MgInSn$_3$ [Ama2, #40] was studied in r2SCAN meta-GGA, where its ħω_p equals 3.05 eV, its root-mean-square Fermi velocity equals 5.37 ×10⁵ m/s, its λ × ρ$_0$ equals 30.7 ×10⁻¹⁶ Ω m², its smallest principal plasma frequency equals 1.96 eV, its maximum plasma frequency equals 4.06 eV and its ρλ product along the best axis equals 18.5 ×10⁻¹⁶ Ω m².

Ag$_3$MnF$_8$ [C222, #21] was studied in r²SCAN+U, where its ħω_p equals 0.65 eV, its root-mean-square Fermi velocity equals 0.68 ×10⁵ m/s, its λ × ρ$_0$ equals 111 ×10⁻¹⁶ Ω m², its smallest principal plasma frequency equals 0.26 eV, its maximum plasma frequency equals 0.82 eV and its ρλ product along the best axis equals 74.8 ×10⁻¹⁶ Ω m².

ScCu2Ga3 [Immm] was studied in r2SCAN meta-GGA, where its ħω_p equals 3.98 eV, its root-mean-square Fermi velocity equals 5.33 ×10⁵ m/s, its λ × ρ$_0$ equals 18.7 ×10⁻¹⁶ Ω m², its smallest principal plasma frequency equals 3.12 eV, its maximum plasma frequency equals 4.70 eV and its ρλ product along the best axis equals 14.3 ×10⁻¹⁶ Ω m².

Sr3Pd3In8 [Immm] was studied in r2SCAN meta-GGA, where its ħω_p equals 3.39 eV, its root-mean-square Fermi velocity equals 5.96 ×10⁵ m/s, its λ × ρ$_0$ equals 26.9 ×10⁻¹⁶ Ω m², its smallest principal plasma frequency equals 3.02 eV, its maximum plasma frequency equals 3.83 eV and its ρλ product along the best axis equals 19.8 ×10⁻¹⁶ Ω m².

NiTeSe$_3$ [C2/m, #12] was studied in r2SCAN meta-GGA, where its ħω_p equals 2.48 eV, its root-mean-square Fermi velocity equals 3.64 ×10⁵ m/s, its λ × ρ$_0$ equals 31.0 ×10⁻¹⁶ Ω m², its smallest principal plasma frequency equals 2.16 eV, its maximum plasma frequency equals 2.99 eV and its ρλ product along the best axis equals 22.9 ×10⁻¹⁶ Ω m².

Within r2SCAN meta-GGA, La$_4$RuIn [F$\bar{4}$3m, #216] is found to have a ħω_p of 1.59 eV, a root-mean-square Fermi velocity of 2.07 ×10⁵ m/s and a λ × ρ$_0$ of 42.9 ×10⁻¹⁶ Ω m².

Ba$_2$GeSbTe$_5$ [Cmc2$_1$, #36] was studied in r²SCAN+rVV10, where its ħω_p equals 1.67 eV, its root-mean-square Fermi velocity equals 7.00 ×10⁵ m/s, its λ × ρ$_0$ equals 126 ×10⁻¹⁶ Ω m², its smallest principal plasma frequency equals 0.23 eV, its maximum plasma frequency equals 2.85 eV and its ρλ product along the best axis equals 43.5 ×10⁻¹⁶ Ω m².

Within r2SCAN meta-GGA, LaZrNi$_2$As$_2$ [P$\bar{3}$m1, #164] is found to have a ħω_p of 3.24 eV, a root-mean-square Fermi velocity of 3.36 ×10⁵ m/s, a λ × ρ$_0$ of 17.3 ×10⁻¹⁶ Ω m², a smallest principal plasma frequency of 2.53 eV, a maximum plasma frequency of 3.54 eV and a ρλ product along the best axis of 15.0 ×10⁻¹⁶ Ω m².

Y2RuGa3 [P63/mmc] was studied in r2SCAN meta-GGA, where its ħω_p equals 2.38 eV, its root-mean-square Fermi velocity equals 3.28 ×10⁵ m/s, its λ × ρ$_0$ equals 31.0 ×10⁻¹⁶ Ω m², its smallest principal plasma frequency equals 2.08 eV, its maximum plasma frequency equals 2.51 eV and its ρλ product along the best axis equals 29.4 ×10⁻¹⁶ Ω m².

Sr2CuP2 [C2/m] was studied in r2SCAN meta-GGA, where its ħω_p equals 0.28 eV, its root-mean-square Fermi velocity equals 1.93 ×10⁵ m/s, its smallest principal plasma frequency equals 0.19 eV, its maximum plasma frequency equals 0.38 eV and its ρλ product along the best axis equals 900 ×10⁻¹⁶ Ω m².

Within r²SCAN+rVV10, Ba$_3$BiO [Pm$\bar{3}$m, #221] is found to have a ħω_p of 3.41 eV, a root-mean-square Fermi velocity of 5.10 ×10⁵ m/s and a λ × ρ$_0$ of 22.2 ×10⁻¹⁶ Ω m².

Within r2SCAN meta-GGA, ZrTa$_2$Tc$_3$ [P4/mmm, #123] is found to have a ħω_p of 5.47 eV, a root-mean-square Fermi velocity of 6.42 ×10⁵ m/s, a λ × ρ$_0$ of 12.3 ×10⁻¹⁶ Ω m², a smallest principal plasma frequency of 4.66 eV, a maximum plasma frequency of 5.83 eV and a ρλ product along the best axis of 11.2 ×10⁻¹⁶ Ω m².